First-principles data

Q: What does r2SCAN+rVV10 give for Fm-3m Na2Se(110) on Fm-3m Na2O(110)?
A: The work of separation (WoS) is 0.471 J/m2, the closest atomic contact across the interface is 2.23 Å and the interface dipole is 0.318 eV.